Simulation summary

Crystal & Symmetry & System & Theory & Remark & Result \\
\hline
reaction Ru(cymene)(chd)* → Ru(cyclo[CH2CHCHCHCHCH])(cymene)* + H* on Ru(0001) precovered with 10.1 H per nm² & - & 1.59 nm² cell, chd: 1,3-cyclohexadiene, cymene: p-cymene & rev-vdW-DF2 & this method missed its lab check on clean surfaces' barriers; the search may have missed a lower arrangement of the layer & activation barrier from the adsorbed reactant 0.65 eV; energy of the transition state less that on the clean surface, both relative to the gas 0.28 eV \\
amorphous Si44N62H26 (a model of SiN:H at 20 at.% H concentration) & - & reaction Si-H + HF → Si-F + H2 of one molecule with one Si-H bond, attack at a single representative 1.47 Å bond, on a four-coordinate Si with H at 1.47 Å and N at 1.72, 1.75 and 1.85 Å, departing H bound to 1 Si & transition-state theory on r2SCAN+rVV10 & not checked against measurements; the glass is a bond-switching model; other bonds change too; may be several orders of magnitude too high; no tunnelling or back reaction & log10 of the rate constant in s⁻¹ (once the molecule is beside the bond, 25 °C) -8.7; log10 of the rate per bond in s⁻¹ (in equilibrium with the gas at 1 bar, 25 °C) -14.1 \\
TiSi2 & Fddd, No. 70 & C54 structure, axes b < a < c, in biaxial tension in (001), equal strains in the plane, free along its normal & r2SCAN meta-GGA & - & volume change (at 12% biaxial strain) 21.5 %; volume change (at 14% biaxial strain) 25.2 %; volume change (at 16% biaxial strain) 28.9 %; volume change (at 18% biaxial strain) 32.5 %; volume change (at 20% biaxial strain) 36.0 %; volume change (at 22% biaxial strain) 39.7 % \\
gaseous BMe3 & - & name: trimethylborane & binary-encounter-Bethe (BEB) theory on Hartree-Fock orbitals with an ωB97M-V threshold & not checked against measurements & peak total electron-impact ionization cross section 11.1 Å²; electron energy at the peak of the ionization cross section 72 eV \\
amorphous gallium zinc oxide with an atomic Ga:Zn ratio of 1:5 & - & O atom (bonded to 4 Zn; 3.21 Å from the defect) at interstitial H (charge -1; as a hydroxyl; nearest metals Zn at 2.5 Å, Zn at 2.5 Å, Zn at 2.6 Å, Zn at 2.6 Å and Zn at 3.1 Å) & r2SCAN meta-GGA & not checked against measurements; a learned potential made the glass; metals trap two of the electrons, and in HSE06 such forms are almost never as stable as charge +1; includes a lasting rearrangement of the glass; without the cell's charged background, about 0.2 eV higher per unit of positive charge; with the core hole its sign may differ & initial-state O 1s binding-energy shift (relative to its element's mean in the defect-free film) 0.19 eV; initial-state O 1s binding-energy shift (relative to the same atom without the defect) -0.10 eV \\
bare Mo(110) & - & C atom (bonded to O and Mo; one of 3 alike) of intact adsorbed Mo(CO)6, coverage 0.89 per nm² & r2SCAN on r2SCAN+rVV10 geometries & partly dissociated, with a bond stretched by over 18% & Bader charge of C (ground state) 0.92 e; Bader charge of C (with the core hole, counting its charge) 0.27 e; adsorbate's gain of Bader electrons with the core hole (which overstates the charge transfer) 0.92; range of the initial-state C 1s shifts over the like atoms (highest less lowest) 0.18 eV \\
amorphous In-Ga-Zn oxide (In:Ga:Zn = 2:3:1) & - & O atom (neighbours Ga at 1.85 Å (which has 4 O), Ga at 1.88 Å (3 O), In at 2.12 Å (5 O); 3.18 Å from the defect) at an O vacancy (charge +1; the missing O was bonded to 2 Ga and 1 Zn; nearest metals Ga at 1.8 Å, Zn at 2.1 Å, Ga at 2.2 Å, Zn at 2.8 Å and Ga at 3.2 Å) & HSE06 on r2SCAN geometries & a learned potential made the glass; it may ionize in a larger cell; this form is never the stable one in HSE06 & net s spin on the atom (in its PAW sphere) 0.010 electrons; net p spin on the atom (in its PAW sphere) 0.038 electrons \\
amorphous Ta2O5 with 4.7 OH per 100 Å² of surface & - & reaction Hf(NEtMe)4 → Hf(NEtMe)3* + NEtMe* (Hf(NEtMe)4 = tetrakis(ethylmethylamido)hafnium), 1.27 nm² periodic slab, gas held at 10 Pa & transition-state theory on rev-vdW-DF2//r2SCAN+rVV10 & this method missed its lab check on sticking probabilities; crowded by its periodic images; one patch of a glass that a learned potential made; other bonds change too; the slab has a lower form; with estimated vibrations & log10 of the rate constant of the reaction from the adsorbed state in s⁻¹ (250 °C) 7.1 \\
an isolated pair of neutral Zr and Ta atoms & - & lowest electronic state found & scalar-relativistic r2SCAN & - & highest occupied orbital energy (0.35 Å apart) -3.67 eV; highest occupied orbital energy (0.4 Å apart) -2.77 eV; highest occupied orbital energy (0.45 Å apart) -4.41 eV; highest occupied orbital energy (0.5 Å apart) -4.92 eV; highest occupied orbital energy (0.6 Å apart) -4.50 eV; highest occupied orbital energy (0.7 Å apart) -4.58 eV \\
InGaZnO4 with an amorphous structure & - & In atom (bonded to 6 O; 3.33 Å from the defect) at an O vacancy holding one H (charge +1; as H on metal; the missing O was bonded to 2 In and 1 Ga; nearest metals Ga at 1.9 Å, In at 2.1 Å, In at 2.7 Å, In at 3.5 Å and In at 3.6 Å) & LAK on r2SCAN geometries & such values missed their lab check, which had only other elements; a learned potential made the glass & quadrupole coupling C_Q of ¹¹⁵In 140 MHz \\
CuAu-I ordered In0.5Ga0.5As & - & migration of the H interstitial, an ordered alloy, path: the lowest for long-range travel along one line, charge +1 & HSE06 hybrid DFT & a rival form or path lies close; not checked against measurements & lowest principal value of the saddle's elastic dipole less the ground state's orientation average (positive if it expands the crystal) -8.2 eV; middle principal value of the saddle's elastic dipole less the ground state's orientation average (positive if it expands the crystal) -1.4 eV; highest principal value of the saddle's elastic dipole less the ground state's orientation average (positive if it expands the crystal) -0.9 eV \\
wurtzite BeO & P63mc & interstitial Ni & HSE06 hybrid DFT & a lower state may be missing; less sure for a partly filled d or f shell; the host's gap may be too narrow; this method missed its lab check & transition level above valence band (+2/+1) 3.72 eV; transition level below conduction band (+2/+1) 5.84 eV; transition level above valence band (+1/0) 5.35 eV; transition level below conduction band (+1/0) 4.21 eV; transition level above valence band (0/-2) 8.16 eV; transition level below conduction band (0/-2) 1.41 eV \\
gas-phase dissociation GeH2(C2H4)⁺ → GeH2⁺ (as loosely held pieces) + C2H4 & - & - & ωB97M-V//ωB97X-D3(BJ) & not checked against measurements & dissociation energy at 0 K 1.61 eV \\
gaseous SnMe3I⁻ & - & doublet, anion of: iodotrimethyltin & ωB97X-D3(BJ) & - & Hirshfeld charge on the Sn atom 0.26 e; least positive Hirshfeld charge on one methyl ligand -0.25 e; most positive Hirshfeld charge on one methyl ligand -0.23 e; Hirshfeld charge on the I atom -0.54 e; Hirshfeld spin population on the Sn atom 0.52; lowest Hirshfeld spin population on one methyl ligand 0.04 \\
NH3/α-cristobalite SiO2(101), surface groups: 2.4 OSiMe3 nm⁻² + 2.4 OH nm⁻² & - & undissociated, 0.61 molecules/nm² & RPBE-D3//r2SCAN+rVV10 & not checked against measurements; one of several forms of this termination & adsorption energy (negative if bound) -0.67 eV \\
the gas-phase dissociation SnCl2(AsH3)⁺ → SnCl2⁺ + AsH3 & - & - & ωB97M-V//ωB97X-D3(BJ) & not checked against measurements & dissociation energy at 0 K 1.50 eV \\